DFT results

1. EuCa6 in R-3: PBEsol mass density 2.335 g/cm³, mean NN distance 3.715 Å, unit-cell parameter a 16.13 Å, c-axis lattice parameter 3.715 Å, average distance from the Eu site to its 8 nearest neighbors 3.723 Å
2. HgKBr3 in Pm-3m, #221: r2SCAN mass density 4.629 g/cm³, mean NN distance 3.011 Å, unit-cell parameter a 5.561 Å, average distance from the K site to its 12 nearest neighbors 3.932 Å
3. Ge2Sn2TeSSe2 in Cm, #8: rev-vdW-DF2 mass density 5.588 g/cm³, mean NN distance 2.666 Å, unit-cell parameter a 14.31 Å, cell length b 4.112 Å, c-axis lattice parameter 8.621 Å, ∠(a, c) of the conventional cell 124.9 degrees
4. Cd3BeS2Se2 in R3m, #160: PBEsol mass density 4.999 g/cm³, mean NN distance 2.402 Å, unit-cell parameter a 4.034 Å, c-axis lattice parameter 40.18 Å, average distance from the Cd site to its 4 nearest neighbors 2.545 Å
5. Cu6Se in R-3m: r2SCAN mass density 8.343 g/cm³, mean NN distance 2.455 Å, unit-cell parameter a 4.035 Å, c-axis lattice parameter 19.49 Å, average distance from the Cu site to its 14 nearest neighbors 2.737 Å
6. Sn2SrBaH12 in R-3m, #166: PBEsol mass density 4.143 g/cm³, mean NN distance 1.954 Å, unit-cell parameter a 7.001 Å, c-axis lattice parameter 13.44 Å, H-site bond distance averaged over the first neighbor shell 1.867 Å
7. InPtRuMg in P4/mmm, #123: r2SCAN mass density 11.16 g/cm³, mean NN distance 2.745 Å, unit-cell parameter a 4.547 Å, c-axis lattice parameter 12.53 Å, average distance from the Ru site to its 8 nearest neighbors 2.740 Å
8. Zr2IClBr4 in Cm, #8, Cm-ordered, unlike-pair fraction 33%: HSE06+D3 mass density 4.011 g/cm³, mean NN distance 2.665 Å, unit-cell parameter a 14.54 Å, cell length b 12.04 Å, c-axis lattice parameter 9.608 Å, ∠(a, c) of the conventional cell 101.1 degrees
9. PbSiN2 in I-42d: HSE06 mass density 8.121 g/cm³, mean NN distance 1.971 Å, unit-cell parameter a 5.388 Å, c-axis lattice parameter 7.417 Å, average distance from the Pb site to its 4 nearest neighbors 2.655 Å
10. V2Zn3O8 in C2/m, #12: HSE06 mass density 4.325 g/cm³, mean NN distance 1.757 Å, unit-cell parameter a 10.63 Å, cell length b 5.737 Å, c-axis lattice parameter 5.400 Å, ∠(a, c) of the conventional cell 96.36 degrees; vs measured: V2Zn3O8 (Cmce): density = 5000 kg/m³
11. WPt5 in Amm2: r2SCAN mass density 20.86 g/cm³, mean NN distance 2.732 Å, unit-cell parameter a 4.556 Å, cell length b 2.793 Å, c-axis lattice parameter 14.50 Å, average distance from the Pt site to its 12 nearest neighbors 2.797 Å
12. Tl5Hf4Sc in P4/mmm, #123: PBEsol mass density 13.75 g/cm³, mean NN distance 3.100 Å, unit-cell parameter a 3.155 Å, c-axis lattice parameter 21.60 Å, average distance from the Hf site to its 12 nearest neighbors 3.123 Å
13. Ni2PtMo6 in P-3m1, #164: PBEsol mass density 11.42 g/cm³, mean NN distance 2.654 Å, unit-cell parameter a 2.696 Å, c-axis lattice parameter 20.53 Å, average distance from the Mo site to its 12 nearest neighbors 2.747 Å
14. rutile NiF2 in P42/mnm: PBEsol (remark: not the ground state) mass density 4.877 g/cm³, mean NN distance 1.990 Å, unit-cell parameter a 4.626 Å, c-axis lattice parameter 3.077 Å, average distance from the Ni site to its 6 nearest neighbors 1.998 Å; vs measured: density = 4.72 g/cm³ (pycnometry in benzene), a = 4.65, c = 3.08 Å (rutile)
15. MoWSe4 in P-6m2, #187, P-6m2-ordered, unlike-pair fraction 50%: HSE06+D3 mass density 8.139 g/cm³, mean NN distance 2.510 Å, unit-cell parameter a 6.537 Å, c-axis lattice parameter 13.14 Å
16. TiMoHf2O8 in C222, #21: r2SCAN mass density 6.713 g/cm³, mean NN distance 1.998 Å, unit-cell parameter a 5.547 Å, cell length b 10.11 Å, c-axis lattice parameter 5.547 Å, average distance from the Mo site to its 6 nearest neighbors 2.031 Å
17. Hg3ZnS3Te in Pm: r2SCAN mass density 6.955 g/cm³, mean NN distance 2.488 Å, unit-cell parameter a 6.897 Å, cell length b 4.241 Å, c-axis lattice parameter 7.273 Å, ∠(a, c) of the conventional cell 90.67 degrees
18. Cd6SSe2Te3 in C2/m: r2SCAN mass density 6.755 g/cm³, mean NN distance 2.791 Å, unit-cell parameter a 21.60 Å, cell length b 4.121 Å, c-axis lattice parameter 7.312 Å, ∠(a, c) of the conventional cell 109.6 degrees
19. Cu2N2C2SO in Pm, #6: rev-vdW-DF2 mass density 3.012 g/cm³, mean NN distance 1.419 Å, unit-cell parameter a 3.690 Å, cell length b 5.908 Å, c-axis lattice parameter 5.753 Å, ∠(a, c) of the conventional cell 93.05 degrees
20. AlCu2Pt in P4/mmm, #123: r2SCAN mass density 11.14 g/cm³, mean NN distance 2.591 Å, unit-cell parameter a 3.664 Å, c-axis lattice parameter 3.876 Å, average distance from the Pt site to its 12 nearest neighbors 2.642 Å
21. Zn3Mg3Ni4Sr2 in P6/mmm, #191: r2SCAN mass density 5.088 g/cm³, mean NN distance 2.646 Å, unit-cell parameter a 5.709 Å, c-axis lattice parameter 7.852 Å
22. GaLiGeO4 in I-4, #82: PBEsol mass density 4.062 g/cm³, mean NN distance 1.813 Å, unit-cell parameter a 4.538 Å, c-axis lattice parameter 8.469 Å, average distance from the Li site to its 4 nearest neighbors 2.005 Å
23. GaCd2CuS4 in I-42m, #121: HSE06 mass density 4.553 g/cm³, mean NN distance 2.369 Å, unit-cell parameter a 5.610 Å, c-axis lattice parameter 11.27 Å, average distance from the Cu site to its 4 nearest neighbors 2.377 Å
24. Mn2Ba3O3S4 in P63, #173: r2SCAN mass density 4.367 g/cm³, mean NN distance 2.243 Å, unit-cell parameter a 10.15 Å, c-axis lattice parameter 5.946 Å, Mn-site bond distance averaged over the first neighbor shell 2.217 Å
25. cubic TiS2, -1.6% uniaxial deformation along [001]: r2SCAN mass density 3.171 g/cm³, mean NN distance 2.417 Å, minimum first-shell coordination distance d_min of S 2.417 Å, longest S bond length in the first coordination shell 2.430 Å, mean lateral strain ε_lat 0.508 %; vs measured: unstrained TiS2 (P-3m1): density = 3.22 g/cm³ (approximate)
26. PbRuBa2S6 in P4/mmm, #123: r2SCAN mass density 5.096 g/cm³, mean NN distance 2.632 Å, unit-cell parameter a 5.013 Å, c-axis lattice parameter 10.05 Å, average distance from the Ru site to its 2 nearest neighbors 2.297 Å
27. Mo4Ta2Nb3 in P-3m1, #164: r2SCAN mass density 11.26 g/cm³, mean NN distance 2.742 Å, unit-cell parameter a 4.555 Å, c-axis lattice parameter 8.408 Å, average distance from the Ta site to its 14 nearest neighbors 2.977 Å
28. GaYbLi in P-6m2, #187: r2SCAN mass density 6.547 g/cm³, mean NN distance 2.888 Å, unit-cell parameter a 4.774 Å, c-axis lattice parameter 9.628 Å, average distance from the Ga site to its 3 nearest neighbors 2.762 Å
29. NiRu7W2 in P3m1, #156: PBEsol mass density 13.86 g/cm³, mean NN distance 2.621 Å, unit-cell parameter a 2.708 Å, c-axis lattice parameter 21.39 Å, average distance from the Ni site to its 12 nearest neighbors 2.649 Å
30. MnHf6AsP in P-6, #174, opposite spins on successive (0001) layers: PBEsol mass density 12.76 g/cm³, mean NN distance 2.656 Å
31. B5Al3N4As4 in R3m: r2SCAN mass density 4.237 g/cm³, mean NN distance 1.844 Å, unit-cell parameter a 2.904 Å, c-axis lattice parameter 78.97 Å, average distance from the B site to its 4 nearest neighbors 1.802 Å
32. Sn3Pb3Se5Te in P4mm: r2SCAN mass density 6.971 g/cm³, mean NN distance 2.903 Å, unit-cell parameter a 4.361 Å, c-axis lattice parameter 18.79 Å, average distance from the Pb site to its 6 nearest neighbors 3.138 Å